DFT results

| crystal | functional | remark | result |
|---|---|---|---|
| gas-phase ligand exchange SiH3N(CH3)2 + Si(CH3)3(N(CH3)2) → SiH2(N(CH3)2)2 + SiH(CH3)3 | PW6B95-D3(BJ)//ωB97X-D3(BJ) | not checked against measurements; part of the path wasn't followed, so the barrier may be higher | activation enthalpy at 298 K relative to the separated reactants on the singlet surface 95.2 kJ mol⁻¹ |
| gas-phase abstraction Ta((CH3)3CN)(N(CH3)2)3 + CH3 → Ta((CH3)3CN)(CH3NCH2)(N(CH3)2)2 + CH4 | PBE0-D3(BJ)//ωB97X-D3(BJ) | the same calculation in ωB97M-V missed its lab check on activation energies | H(TS) − H(separated reactants) at 298 K on the doublet (S = 1/2) surface 17.9 kJ mol⁻¹ |